Calculated properties

B3LYP gives colquiriite-type lithium strontium hexafluoroaluminate a calculated band gap of 9.78 eV. As measured, LiSrAlF6 (P-31c) has an optical gap of 10.4 eV (optical absorption edge).
DFT (LDA) gives LiMnPO$_4$ (lithium manganese(II) phosphate) in Pnma a ΔH$_f$ of -2.29 eV/atom.
DFT-PBE predicts that YB6 in Pm-3m has an effective isotropic shear modulus μ of 77.9 GPa, an isotropic Young's modulus of 203 GPa, an isotropic Poisson's ratio of 0.304, a C$_{11}$ of 458 GPa, a C$_{12}$ of 30.5 GPa and a C$_{13}$ of 30.5 GPa. Experiment gives it a Young's modulus of 383 GPa.
DFT-PBEsol predicts that BeTe in F-43m has a lattice constant a of 5.606 angstrom. When it is measured, a = 5.626 Å (sphalerite, 298 K).